Calculated properties

Task: estimate the HSE06 on r2SCAN geometries result for a Ga atom (bonded to 5 O; 2.65 Å from the defect) at interstitial H (charge +1; as a hydroxyl; nearest metals Zn at 2.3 Å, In at 2.6 Å, Ga at 2.7 Å, In at 2.7 Å and In at 2.9 Å) in amorphous In-Ga-Zn oxide (In:Ga:Zn = 4:1:1) (remark: such values missed their lab check; a learned potential made the glass; includes a lasting rearrangement of the glass).
Answer: nuclear quadrupole coupling constant C_Q of ⁷¹Ga -10.3 MHz

Task: estimate the rev-vdW-DF2//r2SCAN+rVV10 result for a full inhibitor layer of HCOOH (bound by HCOOH → CHO2* + ½ H2) on bare (111) face of copper (in-plane cell area 1.48 nm², areal density of 6.7 molecules/nm²) (remark: r2SCAN+rVV10 missed its lab check on layers' densities and losses).
Answer: mean per-molecule reaction energy (ΔE) -0.49 eV and re-adsorption reaction energy of the least strongly bound molecule -0.44 eV

Task: estimate the r2SCAN+rVV10 result for intact Zn–O bond near the amorphous Al2O3/amorphous InGaZn4O7 interface (0.2 Å into the amorphous Al2O3 from interface 1, total charge 0, reaction: among the atoms of Zn-O + HF, a step that breaks Zn-O, O-H, O-Al, Al-O, Al-O, Al-O, Al-O and F-H and forms Ga-O, O-Al, O-Al, O-Al, Al-O, Al-F, Al-O, Al-O, Al-O, Al-F, Al-O and O-H) (remark: one path at one site in one model; a more direct path may be much lower; an end point may not be fully relaxed; more than one step, with one saddle converged; the path dips below its start; not checked against measurements).
Answer: activation energy of the forward reaction 0.25 eV

Task: estimate the r2SCAN+rVV10 result for the reaction Hf(OCH3)2* + 2 F* → Hf vacancy + HfF2(OCH3)2(g) at a top Hf atom (originally bonded to 6 F) on (100)-oriented HfF4 surface (surface area of 1.52 nm² per cell) (remark: not checked against measurements; a state may be metastable).
Answer: energy to desorb the etch product 4.25 eV

Task: estimate the CCSD(T)//ωB97X-D3(BJ) result for the RuO2(OH)⁺ + OH⁻ channel in the electron-impact ion-pair dissociation of gas-phase RuO2(OH)2 (remark: not checked against measurements; some of this molecule's thresholds have a large triples correction).
Answer: reaction threshold energy from thermochemistry at 0 K 10.91 eV

Q: What does rev-vdW-DF2 give for the band of the O-H stretch of OH bonded to two Al (the lower in wavenumber of 2 such; 4 modes per cell) at the reacting site before the step O-H* + MoOCl4 → O-MoOCl3* + HCl on hydroxylated α-Al2O3(0001), with 15.3 bridging OH per nm² (1.4 nm² cell) (remark: not checked against measurements)?
A: The per-cell infrared absorption intensity for light polarized normal to the surface is 27 km/mol.

Q: What does r2SCAN+rVV10 give for the reaction Si-C + HF → Si-F + H-C of one molecule with one Si-C bond in amorphous Si-O-C network in which 9% of the atoms are C and none are H (model stoichiometry Si42C10O64) (at one 1.97 Å bond picked for a low transition state, with the attacked Si bonded to 2 O and 2 C, and the leaving C to 4 Si at angles of 84°, 104° and 129° to the bond, at the transition state) (remark: the glass is a bond-switching model)?
A: The imaginary vibrational frequency with the remaining glass atoms frozen is 602 cm⁻¹, the leaving-group distance d(Si–C_lg) at the attacked Si is 2.33 angstrom, the internuclear distance r between the attacked silicon and the fluorine of the attacking molecule is 1.99 angstrom, the r(F_mol···H_transferred) is 1.11 angstrom and the leaving C–transferred H separation is 1.44 angstrom.

Q: What does transition-state theory on r2SCAN+rVV10 give for the reaction OH* + aniline → NHPh* + H2O on m-HfO2(-111) with surface hydroxyls present as bridging OH (2.3 nm⁻²) and terminal OH (2.3 nm⁻²) (in-plane cell area 1.31 nm², pressure of the gas 10 Pa) (remark: this method missed its lab check on sticking probabilities; a lower path may exist; an unconfirmed saddle; with estimated vibrations)?
A: The common logarithm of the net per-site reaction rate in s⁻¹ at 150 °C, competition from other reactions ignored is -4.3, the common logarithm of the net per-site reaction rate in s⁻¹ at 250 °C, competition from other reactions ignored is -0.4, the common logarithm of the net per-site reaction rate in s⁻¹ at 350 °C, competition from other reactions ignored is 1.3 and the common logarithm of the net per-site reaction rate in s⁻¹ at 450 °C, competition from other reactions ignored is 1.5.

Q: What does PBE0-D3(BJ) give for gaseous LaBr3?
A: The distance from the central La to the ligand Br atom is 2.726 angstrom, the central La atomic charge from intrinsic atomic orbitals is 1.11 e and the net atomic charge of the central lanthanum atom by Bader partitioning is 2.03 e.

Q: What does r2SCAN meta-GGA give for an O atom (bonded to 2 In and 1 Zn; to 2 In, 1 Ga and 1 Zn without the defect; 1.92 Å from the defect) at interstitial H (charge +1; as a hydroxyl; nearest metals Ga at 2.3 Å, Zn at 2.4 Å, Zn at 2.6 Å, In at 2.8 Å and In at 2.8 Å) in InGaZnO4 with an amorphous structure (remark: such values missed their lab check; a learned potential made the glass; includes a lasting rearrangement of the glass)?
A: The ¹⁷O quadrupolar coupling constant C_Q is 5.07 MHz and the η_Q is 0.41.

Q: What does r2SCAN+rVV10 give for rutile-type TiO2 ((111) epilayer with -0.5% biaxial strain, sp. gr. C2/m) (remark: not checked against measurements)?
A: The proportion of the valence band edge derived from oxygen states is 0.97 and the Ti-projected weight of the conduction band edge is 0.97.

Q: What does rev-vdW-DF2 on r2SCAN+rVV10 geometries give for the reaction Si-N + CH3OH → Si-OCH3 + H-N of one molecule with one Si-N bond in hydrogenated amorphous silicon carbonitride (SiCN:H) with 39% H (modelled as Si36N22C28H54) (at one 1.72 Å bond picked as typical, with the attacked Si bonded to 2 N and 2 C, and the leaving N to 3 Si at angles of 113° and 121° to the bond) (remark: the same calculation in r2SCAN+rVV10 missed its lab check on reaction energies; the glass is a bond-switching model; the attacked bond doesn't fully break)?
A: The energy of reaction from the separated gas molecule and glass, negative when energetically favored is 1.27 eV.